Simulation summary

[DD-r2SCAN] diamond cubic Si, monovacancy paired with a lithium interstitial, N↑ − N↓ equivalent to 2 μB at q = -1 and 1 μB at q = -2 (remark: the spin is unsure): configuration-coordinate difference ΔQ between the q = -1 and q = -2 equilibrium geometries = 1.69 amu^½ Å, maximum atomic displacement between charge states -1 and -2 = 0.22 Å
[HSE06] 4H-SiC [P63mc], interstitial Ti, net spin 3 μB at charge +1 and 2 μB at charge 0 (remark: the spin is unsure): configuration-coordinate difference ΔQ between the q = +1 and q = 0 equilibrium geometries = 0.75 amu^½ Å, maximum atomic displacement between charge states +1 and 0 = 0.06 Å
[DD-r2SCAN] monoclinic HfO2 [P21/c], Sn on Hf's site next to a vacancy of O, on the O site with 3 Hf neighbours at a mean 2.08 Å, net spin 1 μB at charge -1 and 0 μB at charge -2: configuration-coordinate difference ΔQ between the q = -1 and q = -2 equilibrium geometries = 2.16 amu^½ Å, maximum atomic displacement between charge states -1 and -2 = 0.15 Å
[HISS] alpha-quartz SiO2 [P3221], interstitial K, net spin 0 μB at charge +1 and 1 μB at charge 0 (remark: one charge is never the lowest (negative U)): configuration-coordinate difference ΔQ between the q = +1 and q = 0 equilibrium geometries = 9.47 amu^½ Å, maximum atomic displacement between charge states +1 and 0 = 0.88 Å